GeSi2 (P-3m1), neutral Ge vacancy, under +1% of biaxial strain in the (0001) plane ({111} on the underlying cubic axes), 24-atom cell / GGA-PBEsol / average outward breathing displacement of the defect's nearest neighbours -0.222 Å / maximum displacement of a host atom from its unrelaxed position 0.450 Å
ordered AgAsS₁.₅Se₁.₅ (Cm) / r²SCAN / electronic density of states near the Fermi level (within about 0.4 eV) 0.263 states/eV per atom
Al2O3 (R3m), (11-20) surface, 4.5 Å film / AM05 (remark: doubtful: it includes the strain energy of another functional's geometry) / surface energy 1.8 J/m²; vs experimental value: Al2O3 (phase not stated): mean surface energy 0.905 J/m² (polycrystal)
Zn6S5Se (P3m1), neutral Zn vacancy (site 4 of 6), 36-atom cell, from the pure elements / GGA-PBEsol (remark: doubtful: it includes the strain energy of another functional's geometry) / E_form 4.2 eV
In3AlO6 (R3), Zn substituting for Al, 1 in 4 / MACE-MPA-0+D3(BJ) (machine-learned potential) / substitution energy 4.7 eV
Ni3RhCu2Al2 (Fmm2) / r²SCAN (remark: doubtful: it includes the strain energy of another functional's geometry) / ΔE_mix vs. Pmm2 Ni₂CuAl and Pmm2 Rh₂CuAl 20.80 meV per atom
CuAu-ordered Ga2AsP (P-4m2) / r²SCAN / ΔE_mix vs. F4̄3m GaP and F4̄3m GaAs 8.231 meV per atom
rock-salt CaSe (Fm-3m), As substituting for Se, 1 in 16 / WC (remark: doubtful: the moment doesn't fit the electron count, so bands are partly filled on this k-mesh) / net spin magnetization integrated over the cell 0.779 μB / max. atomic spin moment ms 0.291 μB
CoNi₂S₄ (I4₁/amd), Bi substituting for Co, 1 in 4 / LAK (remark: doubtful) / electronic density of states near the Fermi level (within about 0.4 eV) 0.461 states/eV per atom / degree of spin polarisation around EF 2.87 % / net spin magnetization integrated over the cell 2.887 μB / max. atomic spin moment ms 2.160 μB
Al8Se7S (Pm), I substituting for Se (site 5 of 7), 1 in 14 / r2SCAN+D3(BJ) / substitution energy 1.5 eV
Bi₃SbTe₆ (Cm), 2D sheet, 2 layers / r2SCAN+D3(BJ)-ATM (remark: doubtful) / electron affinity 4.3 eV
ordered LiTa₀.₅Nb₀.₅O₃ (R3̄) / HSE06@PBE / calculated VBM–CBM gap 4.7 eV
w-AlN(101̄0), 10.8 Å film / GGA-PBEsol / E_vac − E_VBM 5.7 eV; vs experimental value: AlN (P63mc): ionisation energy 9.5 eV (air-exposed epitaxial film, unchanged after sputter and anneal, synchrotron ARUPS)
CaZnF₄(010) (Cmmm), 7.1 Å film / GGA-PBEsol / surface energy 0.4 J/m²
GeSi₅ (C2/m), neutral Li interstitial defect, 36-atom cell / LDA / maximum displacement of a host atom from its unrelaxed position 0.071 Å
ordered Zr₀.₇₅Ti₀.₂₅O₂ (I4̄2m), neutral Ti on the Zr site (4-fold site), 24-atom cell, from the pure elements / GGA-PBEsol / E_form 1.4 eV